DFT results

AgAl3 [Pmmn]
functional: optB88-vdW
density of states within about 0.2 eV of the Fermi level: 0.294 states/eV per atom

super-Cmcm indium(III) antimonide, In-site Bi (Bi_In) (site 2 of 2), substituted fraction x = 1/12
functional: hybrid DFT (HSE06)
remark: doubtful: it includes the strain energy of another functional's geometry
substitution energy: 0.38 eV

Sc2SiSe(001) slab [Cmcm, no. 63], film thickness 3.7 Å
functional: r2SCAN+SOC
calculated band gap: 0.00 eV

PbSrBa2Se4 [P2/m, no. 10], neutral vacancy on the Se sublattice (V_Se) (next to 3 Ba, 1 Pb and 2 Sr), supercell of 32 atoms
functional: DD-r2SCANH
calculated widest gap near the Fermi level: 1.490 eV
calculated gap between filled and empty levels: 1.481 eV

Ti2HfTe6, Ti-site Al (Al_Ti) in a sheet, substituted fraction x = 1/8
functional: DFT (r2SCAN)
substitution energy: 1.64 eV

chalcopyrite cadmium tin arsenide
functional: AM05
calculated gap between filled and empty levels: 0.028 eV

Co4Zr3Hf3Si6 [Amm2, no. 38], Co-site Ru (Ru_Co) (site 2 of 2), substituted fraction x = 1/12
functional: r2SCAN+rVV10
remark: doubtful: it includes the strain energy of another functional's geometry
substitution energy: -0.24 eV

Ru2Pt3 [R-3m]
functional: DFT (PBEsol)
lowest optical phonon at the zone centre (negative if imaginary): 52.77 cm⁻¹

Mo4WTa(100) slab [Cmmm, no. 65], film thickness 8.9 Å
functional: DFT (r2SCAN)
work function: 4.66 eV

zinc-blende ZnS, Zn-site Co (Co_Zn), 12.5% Co substitution
functional: hybrid DFT (HSE06)
lattice constant a: 5.420 Å
mean distance from the doped site to its 4 nearest neighbours: 2.335 Å
change in volume per atom: -0.287 %

Ba5Al5P [P-6m2], Y substituting for Ba (9-fold site), 1 in 15
functional: DFT (r2SCAN)
density of states within about 0.4 eV of the Fermi level: 0.388 states/eV per atom

MgHgS2 [Cm], Au substituting for Mg (site 2 of 2), 1 in 8
functional: DFT (PBEsol)
substitution energy: 3.83 eV